Calculated properties

LDA predicts that the (110) surface of ordered Sc₀.₅In₀.₂₅Ga₀.₂₅N (#123) (6.7 Å thick layer) (remark: doubtful: it includes the strain energy of another functional's geometry) has a γ_surf of 1.18 J m-2.
PBEsol gives the (100) surface of ordered Ge₀.₅Si₀.₅O₂ (#12) (8.7 Å thick layer) a γ_surf of 1.89 J m-2.
PET-MAD-S 1.6 (machine-learned potential) predicts that the (110) surface of W2MoSi6 (Fmmm) (3.9 Å film) has a γ_surf of 2.57 J m-2.
PBEsol gives the (11-20) surface of CdHgSe2 (P3m1) (8.7 Å film) a γ_surf of 0.23 J m-2.